Within r2SCAN with HSE06 band edges, Ge_Ga in half-Heusler GaPtTa (optimal growth conditions for forming the defect) (remark: further charges may be stable) is found to have a formation energy with Fermi level in mid gap of -0.20 eV.
The (100) surface of LiGaO2 [Pna21] (ending in LiGaO2 over LiGaO2, from the bulk band edges) was studied in HSE06 hybrid DFT, where its ionization energy equals 7.80 eV.
Ho_Th in ThSrRb2S4 [No. 10] was studied in r2SCAN+rVV10 with HSE06 band edges, where its zero phonon line (electron capture at charge 0) equals 2.32 eV, its relaxation energy (electron capture at charge 0) equals 0.64 eV, its mean phonon energy (electron capture at charge 0) equals 21 meV, its lower bound on the Huang Rhys factor (electron capture at charge 0) equals 30.4, its classical barrier to nonradiative capture (electron capture at charge 0) equals 1.10 eV and its emission peak if radiative (electron capture at charge 0) equals 1.68 eV.
Within r2SCAN meta-GGA, diffusion of interstitial antimony in rhombohedral YOF (q=-1) (remark: In r2SCAN the search met a form with two or more host atoms on other elements' sites, 1.8 eV under the path's top) is found to have a migration barrier (within the (0 0 1) plane) of 1.77 eV and a upper bound on the migration barrier (in all three dimensions) of 1.96 eV.
A (001)-oriented surface of Rh4HfY3 [No. 123] (top layer Rh, then Hf) was studied in r2SCAN meta-GGA, where its work function equals 4.17 eV.
Vac_S in Cu3P4S3Br3 [No. 62] (multiplicity 4, Wyckoff letter c, fractional position 0.44, 0.25, 0.38) was studied in r2SCAN with HSE06 band edges, where its unpaired electrons (charge 0) equals 0.00, its unpaired electrons (charge -1) equals 1 and its unpaired electrons (charge -2) equals 0.00.
Within r2SCAN meta-GGA, a (110)-oriented surface of Pt2Sr [No. 227] (top layer Pt, then SrPt) is found to have a work function of 4.26 eV.
A (010)-oriented surface of Sn4Sr [No. 63] (top layer 2 Sn, then Sr) was studied in r2SCAN meta-GGA, where its surface energy equals 0.40 J/m2.
The (001) surface of Ca3IrO6 [P21/c] (ending in O over O and CaIr, from the bulk band edges) was studied in r2SCAN meta-GGA, where its electron affinity equals 4.48 eV.
Within r2SCAN with HSE06 band edges, K_Ba in Nb2Ba4TeO12 [No. 160] (3a site (0, 0, 0.15), most favorable growth conditions for the defect) (remark: further charges may be stable) is found to have a formation energy with Fermi level at valence band top (charge +1) of 2.19 eV, a formation energy with Fermi level at valence band top (charge 0) of 1.66 eV and a formation energy with Fermi level at valence band top (charge -1) of 2.57 eV.
Within r2SCAN with HSE06 band edges, O_i in ZnCd2O3 [No. 44] is found to have a unpaired electrons (charge +1) of 1 and a unpaired electrons (charge 0) of 0.00.
A (11-20)-oriented surface of Ga3Fe2 [No. 164] (top layer Ga3Fe2, then Ga3Fe2) was studied in r2SCAN meta-GGA, where its moment within spheres of topmost atoms (Fe) equals 2.67 μB.
Within r2SCAN+rVV10, a (001)-oriented surface of SnBeSb2 [No. 122] (top layer half a plane of Sb, then BeSn, from the bulk band edges) is found to have an ionization energy of 4.81 eV.
Diffusion of interstitial silver in zinc blende GaSb (q=+1) was studied in HSE06 hybrid DFT, where its migration barrier (in all three dimensions) equals 0.28 eV.
C6H8BaN6O8 [No. 2] was studied in r2SCAN+rVV10, where its exfoliation energy without relaxing the layer equals 85.7 meV/Å², its layer spacing in the crystal equals 9.24 Å and its shortest contact between layers equals 1.68 Å.
The S_O-Ca_Hf complex in baddeleyite-type HfO2 was studied in PBE0 (remark: the host may rearrange around Ca_Hf–S_O(+6); Ca_Hf–S_O(+6) may not be converged; the host may rearrange around Ca_Hf(0); the host may rearrange around S_O(+6); S_O(+6) may not be converged), where its binding energy (positive if they attract) (Ca_Hf(0) + S_O(+6) → Ca_Hf–S_O(+6)) equals 1.85 eV.